Simulation summary

Au9HgSn2 in C2, (100) surface, 4.4 Å thick layer by PBE+D3(BJ) (remark: doubtful) → average DOS within approximately ±0.2 eV of the Fermi level 0.295 states/eV per atom
Al3AsPSb in C222_1 by PBEsol+D3 (remark: doubtful: it includes the strain energy of another functional's geometry) → ΔH_mix relative to Al3As2Sb (I-4m2) and Al3P2Sb (I-4m2) 0.110 meV/atom
GaAl4P5 in I-4, (100) surface, 8.6 Å thick layer by MS2 (remark: doubtful: it includes the strain energy of another functional's geometry) → specific surface energy 1.69 J m-2
HfZrN2 in P-6m2 by PBEsol → a 3.142 Å, cell length c 5.414 Å, volumetric mass density 10.68 g/cm^3, mean NN distance 2.257 Å, minimum atomic pair distance r_min 2.250 Å
PtGe2 in Pnnm, (010) surface, 9.4 Å film by rSCAN → theoretical energy band gap 0.00 eV; vs measured: bulk PtGe2 (Pnnm): band gap 0 eV (metallic, no gap)
NiCu in P4/nmm, (001) surface, 21.1 Å thick layer by PBEsol → work function Φ 4.75 eV
W14TaMo in I-42m by LDA → heat of formation 0.07 eV per atom
PbTiO3 (lead titanium oxide) in Pmm2, P_O (site 1 of 3), biaxial ε_∥ = +0.75% on (100), doping level 1/18 by MACE-MPA-0 (machine-learned potential) → substitutional energy 5.76 eV
GaAl3O6 in R3, Si_Al (site 1 of 3), 1/12 substitution by PBE+D3(BJ) (remark: doubtful: it includes the strain energy of another functional's geometry) → substitutional energy 4.08 eV
AgAu3Cd4Sb4 in P-43m by LDA (remark: doubtful: it includes the strain energy of another functional's geometry) → ΔH_mix relative to AuCdSb (F-43m) and AgCdSb (F-43m) 1.150 meV/atom
AuAg in R-3m by PBEsol → atomic volume 16.8 Å3/atom
TiPdGe in P-62m, (10-10) surface, 3.8 Å thick layer by vdW-DF-cx → average DOS within approximately ±0.2 eV of the Fermi level 1.267 states/eV per atom